Calculated properties

Calculations on Mg and Si co-doped wurtzite AlN (16.7% and 16.7% of cation sites, respectively) ((0001) thin film under +3% biaxial strain, one quasirandom Al₃₂Mg₈Si₈N₄₈ supercell) with r2SCAN+rVV10 yield an effective coordination number of Al of 3.9, a mean bond length of Al of 1.910 Å, an effective coordination number of Mg of 3.9, a mean bond length of Mg of 2.067 Å, an effective coordination number of Si of 3.9 and a mean bond length of Si of 1.786 Å.